Calculated properties

* Ga2Al3P4As [Imm2], at 2 GPa: r2SCAN lowest Γ-point phonon frequency excluding acoustic modes (imaginary reported as negative) 80.73 cm⁻¹
* WAl5 [R32], uniaxially strained by +2.4% along [1-100]: r2SCAN (remark: without LO-TO splitting) highest optical phonon frequency at Γ 415 cm⁻¹
* PdRuF6 [R-3], (0001) biaxial strain, ε∥ = +1%, ε⊥ = 0: PBEsol lowest Γ-point phonon frequency excluding acoustic modes (imaginary reported as negative) 126.8 cm⁻¹
* MgZnO2 [P4/mmm], +1% uniaxial strain along [110]: PET-OMAD-S (machine-learned potential) volume 9.6 Å³/atom
* Y4CNO2 [I4/mmm]: optB88-vdW (remark: doubtful: it includes the strain energy of another functional's geometry) ΔHf -2.36 eV per atom
* SrGaN [P4/nmm]: LDA ΔHf -0.76 eV per atom
* MgZrIrIn [F-43m]: PBEsol on HSE06 bands with spin–orbit coupling isotropically averaged electron mobility μe at 300 K 42.95 cm²/(V s), electron mobility (strain-plane average, 300 K) 42.95 cm²/(V s), μn (300 K, normal to strain plane) 42.95 cm²/(V s), directionally averaged hole mobility at 300 K 92.73 cm²/(V s), mean in-plane hole mobility at 300 K (plane of strain) 92.73 cm²/(V s), hole drift mobility perpendicular to the plane of strain (T = 300 K) 92.73 cm²/(V s)
* Cd3PbSn2S6 [Pm]: r2SCAN (remark: doubtful: the gap is so narrow that the bands may be inverted) directional harmonic mean hole mass ⟨1/mh*⟩⁻¹ 0.386 m_0
* Lu3ScN2O3 [Cm]: SevenNet-l3i5 (machine-learned potential) shear modulus (VRH average) 49.79 GPa, E_VRH 131.0 GPa, max. Γ phonon freq. (computed cell) 699.6 cm⁻¹, enthalpy of mixing ΔH_mix from the C2/m end members Lu4N2O3 and Sc4N2O3 -6.444 meV atom⁻¹, ν_VRH 0.315, longitudinal sound velocity vl (polycrystalline) 4.700 km/s
* HInSe2 [R3m]: PBEsol (remark: without LO-TO splitting) highest optical phonon frequency at Γ 1474 cm⁻¹
* Ga3NP2 [Imm2]: PBEsol compression modulus 105 GPa
* Ca4TaNbN6 [C2]: HSE06 volume 12.9 Å³/atom
* TaMoW2 [Fm-3m]: PBEsol+SOC mean Fermi speed 7.471 10⁵ m/s
* Ag3Al [I4/mmm]: PBEsol density of states within about 0.2 eV of the Fermi energy 0.313 states/eV per atom, mean Fermi speed 11.09 10⁵ m/s, isotropically averaged Drude plasma energy 8.398 eV, unscreened plasma energy in the basal plane 8.633 eV, free-carrier plasma energy in the c direction 7.907 eV, orientation-averaged ρλ product 8.638 10⁻¹⁶ Ω m²
* TaRuAgCu [Pmmm]: PBEsol lowest Γ-point phonon frequency excluding acoustic modes (imaginary reported as negative) 108.0 cm⁻¹
* Ca2LaAlN [P4/mmm]: PBEsol volume 23.6 Å³/atom
* Ta2Zr2CN [P3m1]: PBEsol ΔHf -0.90 eV per atom
* Fr2AsOCl4F [I4mm], uniaxially strained by -2.4% along [001]: HSE06 (remark: doubtful) a-axis lattice constant 7.261 Å, lattice constant c 10.50 Å
* AgSbO2 [C2/c]: DD-r²SCANH computed Eg (direct) 2.779 eV
* Zr2S2SeTe [P3m1]: r²SCAN+D3(BJ) ΔHf -1.58 eV per atom
* Pb4SSe2Te [R3m], -1.5% biaxial strain in the (11-20) plane: r²SCANh computed Eg (direct) 1.028 eV, energy relative to the unstrained structure 4.166 meV atom⁻¹, avg. in-plane stress (+ = tension) -1.528 GPa
* ScAgSi [P-6m2]: MACE-MPA-0 (machine-learned potential) lowest Γ-point phonon frequency excluding acoustic modes (imaginary reported as negative) 120.1 cm⁻¹
* ZnGeN2 [R-3m]: r2SCAN directional harmonic mean hole mass ⟨1/mh*⟩⁻¹ 0.626 m_0
* Ti2SO2 [C2]: AM05+U (remark: doubtful: it includes the strain energy of another functional's geometry) enthalpy of mixing ΔH_mix from the Immm end members Ti2O3 and Ti2S3 168.8 meV atom⁻¹